| Crystal | Symmetry | Case | Functional | Remark | Formation energy [eV] |
|---|---|---|---|---|---|
| CoRuAl2 | #225 | neutral Al-on-Co antisite, 32-atom supercell, referenced to the pure elements | SevenNet-l3i5 (machine-learned potential) | - | 0.74 |
| Sn4Ge2SeTe5 | #156 | neutral Sn vacancy defect (site 4 of 4), 36-atom supercell, referenced to the pure elements | MACE-MPA-0 (machine-learned potential) | - | 0.45 |
| ordered W0.75Mo0.25SSe | #25 | neutral Se vacancy defect (next to 1 Mo and 2 W), 24-atom supercell, referenced to the pure elements | PBE+D3(BJ) | - | 2.87 |
| NaAgTe | P4/nmm | neutral Te interstitial, 24-atom cell, from the pure elements | r2SCAN | doubtful: it includes the strain energy of another functional's geometry | 1.62 |
| ordered SnS1.5Se0.5 | #156 | neutral Se vacancy defect, (0001) biaxial strain ε = +1%, 24-atom cell, relative to the pure elements | MACE-MPA-0 (machine-learned potential) | doubtful: it includes the strain energy of another functional's geometry | 1.15 |
| Ta3Nb4VN8 | #8 | neutral Nb vacancy defect (site 2 of 4), 32-atom supercell, referenced to the pure elements | r2SCAN | - | 4.02 |
| ordered CuGa0.5Al0.5Se2 | #82 | neutral Cu vacancy defect (site 2 of 2), 40-atom supercell, referenced to the pure elements | LDA | doubtful: it includes the strain energy of another functional's geometry | 0.55 |
| In5P4Sb | I-4 | neutral Sb interstitial, 30-atom cell, from the pure elements | MACE-MPA-0+D3(BJ) (machine-learned potential) | - | 2.75 |
| WTi3C4 | R-3m | neutral W vacancy, 32-atom cell, from the pure elements | PET-MAD-S 1.6 (machine-learned potential) | - | 3.47 |
| ordered Cd0.5Hg0.5Se | #156 | neutral Se vacancy defect (next to 1 Cd and 3 Hg), 36-atom supercell, referenced to the pure elements | PBE+D4 | doubtful: it includes the strain energy of another functional's geometry | 1.59 |
| In3PAsSb | Cm | neutral In vacancy (next to 2 As, 1 P and 1 Sb), 36-atom cell, from the pure elements | PBEsol | doubtful | 2.87 |
| α-PbO2-type GeO2 | - | neutral O interstitial, in the oxygen-rich limit, using a cell of 24 atoms | PBE+D3(BJ) | doubtful: it includes the strain energy of another functional's geometry | 4.45 |